compound  symmetry  system  functional  remark  result
BaAuSe3  P21/m  -  r²SCAN + spin-orbit coupling  The undoped crystal's own electrons and holes change the coefficient by 10 μV/K or more up to 10²¹ per cm³ at 300 K, up to 10²¹ at 600 K and up to 10²¹ at 900 K, and the second set's often at heavier doping and lower temperature too. Those values, of which some even have their sign reversed, hang on the overlap, and on giving electrons and holes the same relaxation time. r2SCAN can close a real gap. HSE06 gives these bands no gap  undoped Seebeck coefficient α at 300 K (scattering rate ∝ DOS) 1 uV/K; undoped Seebeck coefficient α at 600 K (scattering rate ∝ DOS) 2 uV/K; undoped Seebeck coefficient α at 900 K (scattering rate ∝ DOS) 1 uV/K
HfFeRhAl  F-43m  at 300 K  DFT-r2SCAN  -  third-order force as a percentage of the second-order force for classical thermal displacements 10; 4ph percentage of the scattering rate of heat-carrying modes 2; 100 × κC/(κP + κC) 0.00
LaIrO5  P-1  -  DFT-r2SCAN  has imaginary modes  phonon ω_min (imaginary modes negative) -14 cm-1
NaCuO2  C2/m  electrons  HSE06 + spin-orbit coupling  -  maximum PF/τ at 300 K 14 ×10¹⁰ W/(m K² s); maximum PF/τ at 600 K 44 ×10¹⁰ W/(m K² s); maximum PF/τ at 900 K 74 ×10¹⁰ W/(m K² s)
Ba6SeS5  C2/m, No. 12  at 600 K  r²SCAN+rVV10  -  50% thermal conductivity accumulation frequency at 100 nm grain size 49 cm-1; 90% thermal conductivity accumulation frequency at 100 nm grain size 96 cm-1
Cd7ZnTe8  F-43m, No. 216  Zn 2p core electrons, reference: zinc, in space group 194  DFT-r2SCAN  -  binding energy with respect to the top of the valence band 1021.57 eV; core-level binding energy shift -0.23 eV; initial-state contribution to the binding energy shift -1.19 eV; relaxation contribution to the binding energy shift 0.96 eV
BaZnMo2O8  P-3m1, No. 164  -  DFT-r2SCAN  has imaginary modes  phonon ω_min (imaginary modes negative) -48 cm-1; frequency of the highest phonon mode 973 cm-1
Cs3Sc2Cl9  R-3c, No. 167  at 300 K  r²SCAN+rVV10  -  phonon frequency below which 50% of the heat is carried 29 cm-1; phonon frequency below which 90% of the heat is carried 147 cm-1
Nb3Si  I-4, No. 82  at 600 K  DFT-r2SCAN  -  phonon frequency below which 50% of the heat is carried 58 cm-1; phonon frequency below which 90% of the heat is carried 132 cm-1
NpI3  Cmcm, No. 63  -  r²SCAN+rVV10  -  shortest Np–I bond length 3.13 Å
Ba2GeSe2S2  P21/m, No. 11  electrons as charge carriers  r²SCAN + spin-orbit coupling  -  Seebeck coefficient α for a doping density of 1e+18/cm³ at 300 K -455 uV/K; Seebeck coefficient α for a doping density of 1e+19/cm³ at 300 K -263 uV/K; Seebeck coefficient α for a doping density of 1e+20/cm³ at 300 K -112 uV/K; Seebeck coefficient α for a doping density of 1e+21/cm³ at 300 K -35 uV/K
KLiThSe3  Cmcm  at 300 K  r²SCAN+rVV10  -  median phonon mean free path for heat conduction 18 nm; median heat-carrier speed 1.8 km/s; median lifetime of heat-carrying phonons 8.6 ps
NiPtO4  Cmmm  at 600 K  r²SCAN+U  -  lattice heat conductivity 15 W m⁻¹ K⁻¹; κL (isotopically pure) 15 W m⁻¹ K⁻¹; lattice contribution to the thermal conductivity with 100 nm grains 11 W m⁻¹ K⁻¹; lattice thermal diffusivity 4.2 mm²/s; ρc_v 3.63 MJ/(m³ K); heat-capacity-weighted anharmonic linewidth (% of frequency) 1.8
LiTcO4·3H2O  P63mc, No. 186  -  r²SCAN and r²SCAN+rVV10  -  largest electro-optic tensor element rij 0.82 pm/V; largest product of the cubed refractive index and the Pockels coefficient 3.90 pm/V; largest n³r divided by the dielectric constant along the field 0.75 pm/V
Cd4TeSeS2  I-42m, No. 121  p-type transport  r²SCAN + spin-orbit coupling  The undoped crystal's own electrons and holes change the coefficient by 10 μV/K or more up to 10¹⁸ per cm³ at 900 K, and the second set's often at heavier doping and lower temperature too. Those values hang on the gap, and on giving electrons and holes the same relaxation time. r2SCAN usually makes a gap too narrow. HSE06 gives these bands a gap of 1.44 eV  maximum PF/τ at 300 K 7.4 ×10¹⁰ W/(m K² s); maximum PF/τ at 600 K 28 ×10¹⁰ W/(m K² s); maximum PF/τ at 900 K 50 ×10¹⁰ W/(m K² s)
CuScZrSe4  Imma, No. 74  -  DFT-r2SCAN  -  root-mean-square displacement of Cu along one axis at 298 K 0.112 Å; root-mean-square displacement of Sc along one axis at 298 K 0.097 Å; root-mean-square displacement of Zr along one axis at 298 K 0.097 Å; root-mean-square displacement of Se along one axis at 298 K 0.092 Å